Calculated properties

compound & space group & system & functional & remark & result \\
\hline
MgHgGe2P4 & I-4, #82 & - & DFT-LDA & doubtful: it includes the strain energy of another functional's geometry & formation energy -0.16 eV per atom \\
SrAuSn3 & I4mm, #107 & - & DFT (PBEsol) & - & calculated energy band gap 0.00 eV \\
Zr6CuZn & Pm-3, #200 & - & PET-OMat-S (machine-learned potential) & without LO-TO splitting & highest Γ-point phonon frequency 227 cm^-1 \\
Ir7Cd & Fm-3m, #225 & - & hybrid DFT (HSE06) & - & frequency of the lowest Γ-point optical mode (negative values denote imaginary frequencies) 74.18 cm^-1 \\
LaIrInGa4 & P4/mmm, #123 & - & SevenNet-l3i5 (machine-learned potential) & - & formation energy -0.54 eV per atom \\
Ag2CuF4 & Cmce, #64 & - & DFT (PBEsol) & - & magnetic moment 0.14 μB per atom \\
GaAlPAs & Pmm2, #25 & ε_biax = -3% in the (001) plane & GW (G₀W₀@r2SCAN) & - & calculated Eg^dir 2.303 eV \\
KHI2 & R-3m & - & AM05 & without LO-TO splitting & highest Γ-point phonon frequency 868 cm^-1 \\
BaZn2Bi2 & I4/mmm, #139 & - & DFT (PBEsol) & - & density of electronic states g(E) within roughly 0.2 eV on either side of the Fermi level 0.257 states/eV per atom \\
GdNi2P2 & I4/mmm, #139 & -0.8% axial strain in the [100] direction & DFT (PBEsol) & - & density of electronic states g(E) within roughly 0.2 eV on either side of the Fermi level 0.336 states/eV per atom; spin polarisation in the vicinity of the Fermi level -2.40 %; highest spin moment of any atom 6.750 μB; strain energy 0.672 meV atom⁻¹; σ_uniaxial (tensile > 0) -1.883 GPa \\
MgCd2Hg2S5 & R3m, #160 & - & revTPSS & - & direction-averaged hole mass mh (harmonic mean) 0.236 m₀ \\
MnFe3PtNi & Pmm2, #25 & P = 7.5 GPa & HSE12 & - & density of electronic states g(E) within roughly 0.2 eV on either side of the Fermi level 0.211 states/eV per atom; spin polarisation in the vicinity of the Fermi level -16.29 %; highest spin moment of any atom 3.727 μB \\